r²SCAN on r²SCAN+rVV10 geometries gives an O atom (bonded to C and Zr; accepting an H bond from O; one of 4 alike) of intact adsorbed Zr(OEt)4 on (101) face of alpha-cristobalite SiO2 carrying 4.9 hydroxyls per square nanometre as single silanols (surface concentration Γ = 0.61 nm⁻²) a net Bader charge of the oxygen atom in the ground state of -1.21 e, a final-state partial charge on O from Bader analysis, including the charge of the core hole of -0.72 e, a Bader electron gain ΔN of the adsorbate in response to core ionization (overestimates the transferred charge) of 0.09 and a max–min spread in initial-state O 1s chemical shifts among like atoms of 0.19 eV.
r²SCAN on r²SCAN+rVV10 geometries gives a surface O atom (bonded to Hf, and to Mo of the adsorbate; accepting an H bond from O; 0.3 Å above the adsorbate-free surface's top heavy atom; one of 2 alike) beside the adsorbed product of the step O-H* + O-MoO2Cl* → (O)2MoO2* + HCl (earlier: MoO2Cl2 binds at O-H and loses Cl as HCl) on hydroxylated (-111) surface of monoclinic HfO2 with 2.3 terminal and 2.3 bridging OH groups per nm² (surface concentration Γ = 0.76 nm⁻²) (remark: the product may have lower forms) a net Bader charge of the oxygen atom in the ground state of -1.12 e, a final-state partial charge on O from Bader analysis, including the charge of the core hole of -0.70 e and a max–min spread in initial-state O 1s chemical shifts among like atoms of 0.21 eV.
r²SCAN on r²SCAN+rVV10 geometries gives an O atom (bonded to C, and to Zr of the surface) of intact adsorbed acetone on hydroxylated m-ZrO2(-111) at a bridging OH coverage of 4.5 nm⁻² (surface concentration Γ = 0.75 nm⁻²) (remark: a bond of the surface opens) a net Bader charge of the oxygen atom in the ground state of -1.26 e, a final-state partial charge on O from Bader analysis, including the charge of the core hole of -0.74 e and a Bader electron gain ΔN of the adsorbate in response to core ionization (overestimates the transferred charge) of 0.32.